First-principles data

When trigonal Sn$_{2}$Ge$_{7}$Si$_{3}$ in P3m1 is calculated with PET-OMat-S (machine-learned potential), the lowest ω$_{opt}$(Γ) (< 0 if imaginary) is 34.84 1/cm. We ran DFT-r2SCAN on orthorhombic zirconium disilicide in Cmcm (at p = 3 GPa) and found that its longest Si–neighbour distance in the first coordination sphere is 2.954 Å and its volumetric strain is -2.249 %. When trigonal CaV$_{2}$PdO$_{8}$ in P$\bar{3}$ is calculated with TASK, the computed band gap E$_{g}$ is 2.22 eV. When pyrochlore lutetium titanate in Fd$\bar{3}$m (at p = 6 GPa) is calculated with HSEsol, the computed band gap E$_{g}$ is 4.28 eV. When Ti2W2CN in I-4m2 is calculated with TPSS (remark: doubtful: it includes the strain energy of another functional's geometry), the ΔE$_{f}$ is -0.59 eV/atom. When 1T-vanadium diselenide in P$\bar{3}$m1 is calculated with DFT-PBEsol, the magnetic moment per atom is 0.20 μB per atom. When tetragonal RuCuAl in I4mm is calculated with PET-OMat-S (machine-learned potential), the ΔE$_{f}$ is -0.18 eV/atom. We ran DFT-PBEsol on ZrWTi2 in Fm-3m and found that its density of states within about 0.2 eV of the Fermi energy is 1.832 states/eV per atom, its avg. Fermi velocity v$_{F}$ is 3.675 10⁵ m/s, its free-carrier plasma energy averaged over all directions is 6.820 eV and its mean ρ$_{0}$ × λ over crystal directions is 4.556 10⁻¹⁶ Ω m². When BaCu2P2 in P4/nmm is calculated with PET-OMat-S (machine-learned potential), the volume is 18.4 Å³/atom. We ran DFT-r2SCAN on orthorhombic ordered Mg$_{0.5}$Cd$_{0.5}$O in Pmmn and found that its D$_{calc}$ is 6.195 g/cm^3, its mean distance to the closest neighbouring atom is 2.143 Å, its unit-cell edge length a is 3.119 Å, its lattice parameter b is 4.513 Å, its cell parameter along the c axis is 6.426 Å and its mean distance d$_{avg}$ of the 6 nearest atoms from the Cd site is 2.334 Å. We ran DFT-r2SCAN on monoclinic Sc$_{2}$B$_{2}$O$_{4}$SeS in Cm and found that its electron effective mass is 1.55 m0. We ran vdW-DF-cx on tetragonal Mg$_{6}$ZnGa in I4/mmm (remark: doubtful: it includes the strain energy of another functional's geometry) and found that its ΔE$_{f}$ is -0.04 eV/atom. When orthorhombic AgTaSe$_{3}$ in Cmcm is calculated with DFT-r2SCAN, the D$_{calc}$ is 8.166 g/cm^3, the mean distance to the closest neighbouring atom is 2.618 Å, the unit-cell edge length a is 3.542 Å, the lattice parameter b is 14.70 Å, the cell parameter along the c axis is 8.211 Å and the mean distance d$_{avg}$ of the 8 nearest atoms from the Ta site is 2.701 Å. When triclinic ordered CuIn$_{0.5}$Al$_{0.5}$Se$_{0.5}$S$_{1.5}$ in P1 is calculated with GAM, the lowest ω$_{opt}$(Γ) (< 0 if imaginary) is 56.76 1/cm. When Ge5S3Te2 in C2/m is calculated with SevenNet-l3i5 (machine-learned potential) (remark: without LO-TO splitting), the maximum zone-center phonon frequency (no LO-TO splitting) is 209 1/cm. We ran DFT-PBEsol on monoclinic K$_{3}$Tl$_{2}$InI$_{6}$ in Cm and found that its v$_{L}$ (polycrystal) is 2.191 km/s, its transverse sound velocity v$_{t}$ of the polycrystalline aggregate is 1.110 km/s and its Debye temperature (elastic) is 106.4 K. When trigonal Al$_{3}$As$_{2}$Sb in P3m1 (at p = 2 GPa) is calculated with PET-MAD-S 1.6 (machine-learned potential), the volume is 24.3 Å³/atom. When tetragonal ordered W$_{0.5}$Mo$_{2.5}$Nb in I4/mmm is calculated with r2SCAN+SOC, the density of states within about 0.2 eV of the Fermi energy is 0.452 states/eV per atom. We ran optPBE-vdW on Au2B in P63/mmc and found that its volume is 15.0 Å³/atom. We ran DFT-PBEsol on Al2PSb in P3m1 and found that its lowest ω$_{opt}$(Γ) (< 0 if imaginary) is 64.43 1/cm. When tetragonal Cs$_{2}$MgPbSe$_{4}$ in I$\bar{4}$2m is calculated with SevenNet-l3i5 (machine-learned potential), the ΔE$_{f}$ is -0.87 eV/atom. When LuMo5 in P4/mmm (-1% uniaxial strain along [100]) is calculated with DFT-HSE06, the volume is 16.8 Å³/atom. When tetragonal Mg$_{5}$InGa in P4/mmm is calculated with r2SCAN+D3(BJ), the volume is 21.9 Å³/atom. When orthorhombic PbMgSnTe$_{3}$ in Imm2 is calculated with MACE-MPA-0 (machine-learned potential), the lowest ω$_{opt}$(Γ) (< 0 if imaginary) is -44.47 1/cm. When orthorhombic ordered KLi$_{2}$P$_{0.5}$Sb$_{0.5}$ in Pmm2 is calculated with HISS, the computed band gap E$_{g}$ is 1.59 eV. When Be2SSe in I-42d is calculated with GLLB-SC, the hole effective mass (harmonic mean over directions) is 0.617 m0. We ran vdW-DF-cx on cubic In$_{4}$BiN$_{3}$ in P$\bar{4}$3m and found that its volume is 20.6 Å³/atom. When trigonal ordered PbHg$_{0.5}$Zn$_{0.5}$S$_{2}$ in P3m1 (using the Cd$_{2}$HgZnS$_{4}$ cell parameters) is calculated with DFT-HSE06, the computed minimum direct band gap is 1.551 eV. We ran DFT-r2SCAN on V2IrC in R-3m and found that its density of states within about 0.2 eV of the Fermi energy is 0.692 states/eV per atom, its avg. Fermi velocity v$_{F}$ is 3.626 10⁵ m/s, its free-carrier plasma energy averaged over all directions is 5.362 eV, its free-carrier plasma energy in the ab plane is 6.218 eV, its unscreened plasma frequency along c is 2.986 eV and its mean ρ$_{0}$ × λ over crystal directions is 7.744 10⁻¹⁶ Ω m². We ran DFT-r2SCAN on trigonal CdIr$_{2}$Sn$_{2}$ in P$\bar{3}$m1 (under biaxial strain of +2% in the (0001) plane) and found that its unit-cell edge length a is 4.605 Å, its cell parameter along the c axis is 5.391 Å, its D$_{calc}$ is 12.31 g/cm^3, its mean distance to the closest neighbouring atom is 2.679 Å, its minimum first-shell coordination distance d$_{min}$ of Ir is 2.642 Å and its longest Ir–neighbour distance in the first coordination sphere is 2.825 Å. We ran r2SCAN-L on CsRb2Ir3Se6 in Cm (remark: doubtful) and found that its hole effective mass (harmonic mean over directions) is 0.942 m0. When CsScSTe in R3m is calculated with DFT-PBEsol, the lowest ω$_{opt}$(Γ) (< 0 if imaginary) is 58.17 1/cm.